Calculated properties

Au6Si (No. 123)
functional: PBEsol
unit-cell parameter a: 4.155 Å
length of lattice vector c: 6.971 Å
ρ: 16.70 g/cm³
mean nearest-neighbour (NN) spacing: 2.641 Å

Zr4C (No. 221)
functional: PBEsol
formation energy per atom: -0.28 eV per atom

TeAsBr (No. 12), with the lattice vectors of TeAsI
functional: LAK
remark: doubtful
directionally averaged hole effective mass (harmonic mean): 1.016 mₑ

K2OsO2F4 (No. 12)
functional: vdW-DF3-opt2
calculated E_gap: 1.35 eV